Calculated properties

We ran r2SCAN with spin–orbit coupling on In2AlP3 (I-4m2, No. 119) and found that its undoped carriers of each sign (900 K) is 8.4e+14 per cm³. We ran r2SCAN with spin–orbit coupling on ZnInGeAs3 (Cm, No. 8) (remark: The undoped crystal's own electrons and holes change the coefficient by 10 μV/K or more up to 10¹⁹ per cm³ at 300 K, up to 10¹⁹ at 600 K and up to 10²⁰ at 900 K, and the second set's often at heavier doping and lower temperature too. Those values, of which some even have their sign reversed, hang on the gap, and on giving electrons and holes the same relaxation time. r2SCAN usually makes a gap too narrow. HSE06 gives these bands a gap of 0.25 eV) and found that its undoped carriers of each sign (300 K) is 9.3e+17 per cm³, its undoped carriers of each sign (600 K) is 7.1e+18 per cm³ and its undoped carriers of each sign (900 K) is 2.2e+19 per cm³. When As2S3 (C2/m) is calculated with r2SCAN with spin–orbit coupling (remark: The undoped crystal's own electrons and holes change the coefficient by 10 μV/K or more up to 10¹⁹ per cm³ at 900 K, and the second set's often at heavier doping and lower temperature too. Those values hang on the gap, and on giving electrons and holes the same relaxation time. r2SCAN usually makes a gap too narrow. HSE06 gives these bands a gap of 1.42 eV), the undoped carriers of each sign (600 K) is 1.6e+16 per cm³ and the undoped carriers of each sign (900 K) is 7.4e+17 per cm³. When Ba2BiInSe5 (Cmc21, No. 36) is calculated with HSE06 with spin–orbit coupling, the undoped carriers of each sign (900 K) is 4.9e+15 per cm³.